Computed values

[HSE06-D3(BJ)//r2SCAN+rVV10 with a ωB97M-V cluster correction] α-cristobalite SiO2(101) slab with 4.9 single Si–OH groups per square nanometer of surface, reaction O-SiF3* + H2O → O-SiF2(OH)* + HF (co-reactant's ligand exchange; following O-H* + SiF4 → O-SiF3* + HF; the grafted Si is bonded to one O of the surface), 1.63 nm² supercell (remark: r2SCAN+rVV10 missed its lab check on barriers; a higher saddle may lie on the way): energy barrier relative to the adsorbed reactants = 0.95 eV, E(TS) − E(separated reactants) = 0.22 eV, ΔE‡_rev (adsorbed products → TS) = 0.72 eV, effective barrier with desorption included (largest climb from any state to a later one along the reaction path) = 0.95 eV
[rev-vdW-DF2//r2SCAN+rVV10] (100)-oriented MgO with a clean surface, ligand transfer O* + COF2 → O-COF* + F*, which hands F to a top Mg atom (originally bonded to 5 O), 1.41 nm² surface cell (remark: not checked against measurements; a lower path may exist; the saddle may be that of another motion): activation barrier relative to the adsorbed state = 0.57 eV, energy of the TS referenced to the separated reactants = -0.65 eV, energy barrier for the back reaction = 0.02 eV
[r2SCAN+rVV10] otherwise clean, 2×1-reconstructed (001) face of silicon with rebonded steps of type SB, reaction SiH2CH3* → SiH2* + CH3* (decomposition of an adsorbed fragment; the group's CH3 moves to a surface Si atom that is two bonds from its site, and its Si atom bonds to a surface Si atom that is bonded to its site) at two neighbouring rebonded atoms at a step's foot (Si-SiH2CH3 and Si-H), 4.73 nm² surface cell (remark: this method missed its lab check on barriers; a bare dimer is flat rather than buckled in some state; its electronic state is in doubt; the steps were kept buckled, though a level form with spins is lower in some methods): forward reaction barrier, Ea,fwd = 1.33 eV, activation energy for the back reaction = 2.06 eV
[rev-vdW-DF2//r2SCAN+rVV10] otherwise H-terminated Ge(110), reaction PCl3(g) → PCl2* + Cl* (dissociative adsorption) at two bonded surface atoms (bare Ge and bare Ge), 1.36 nm² surface cell (remark: r2SCAN+rVV10 missed its lab check on barriers; a lower path may exist): activation barrier relative to the adsorbed state = 0.35 eV, apparent barrier referenced to separated reactants = -0.06 eV, activation energy for the back reaction = 1.81 eV, Ea,overall (largest energy increase from any state to a later one) = 0.35 eV
[RPBE//r2SCAN+rVV10] amorphous Si3N4 with 4.3 F and 4.3 NH per nm², etch step (*N)SiF3 + Cl(g) → *N• + SiClF3(g) (Cl• breaking the last Si-N back bond, from the Si side; once the site has reacted with 2 HF), site with one Si atom initially bonded to three F (1.57, 1.58, 1.58 Å) and one N (1.67 Å), 1.16 nm² surface cell (remark: r2SCAN+rVV10 missed its lab check on barriers; a higher saddle may lie on the way; its edge-sharing tetrahedra may be unusually reactive; one patch of a glass that a learned potential made; one site of one small amorphous model; semilocal DFT tends to lower or remove radicals' barriers; the surface is metastable, as it has a lower form): activation barrier relative to the adsorbed state = 0.70 eV, overall activation energy with desorption included, taken as the largest climb from any state to a later one = 0.70 eV
[r2SCAN+rVV10] amorphous Si2N2O with 1.7 NH2, 3.4 OH and 3.4 NH per nm², etch step (*N)(*O)2Si(OH) + H2O(g) → (*O)2Si(OH)2 + *NH (H2O breaking the Si-N back bond, with a neighbouring group of the surface as the proton's relay), at the Si that starts bonded to O at 1.62, O at 1.63, O at 1.63 and N at 1.71 Å, whose 1.71 Å bond breaks, 1.18 nm² cell (remark: this method missed its lab check on barriers; a higher saddle may lie on the way; a lower path may exist; its edge-sharing tetrahedra may be unusually reactive; one patch of a glass that a learned potential made; one site of one small amorphous model; the surface is metastable, as it has a lower form): activation barrier relative to the adsorbed reactants = 1.28 eV, ΔE‡ measured from the separated reactants = 0.27 eV, energy barrier for the reverse reaction = 0.71 eV
[RPBE//r2SCAN+rVV10] hydroxylated α-Al2O3 (0001) with a bridging OH density of 15.3 nm⁻², reaction O-H* + Si(OMe)4 → O-Si(OMe)3* + MeOH (first ligand exchange), 1.37 nm² supercell (remark: r2SCAN+rVV10 missed its lab check on barriers): energy barrier relative to the adsorbed reactants = 1.34 eV, E(TS) − E(separated reactants) = 1.76 eV, ΔE‡_rev (adsorbed products → TS) = 1.38 eV, effective barrier with desorption included (largest climb from any state to a later one along the reaction path) = 1.76 eV
[rev-vdW-DF2//r2SCAN+rVV10] hydroxylated monoclinic HfO2(-111), with 2.3 terminal OH and 2.3 bridging OH per nm², reaction O-Zr(C5H5)(NMe2)2* + H2O → O-Zr(C5H5)(NMe2)(OH)* + HNMe2 (co-reactant's ligand exchange; following O-H* + ZrCp(NMe2)3 → O-Zr(C5H5)(NMe2)2* + HNMe2; the grafted Zr is bonded to two O of the surface), 1.31 nm² cell (remark: r2SCAN+rVV10 missed its lab check on barriers; a higher saddle may lie on the way; the barrier may be largely the molecule's release from another site): activation barrier relative to the adsorbed state = 1.99 eV, apparent barrier referenced to separated reactants = 0.82 eV, ΔE‡_rev (adsorbed products) = 0.80 eV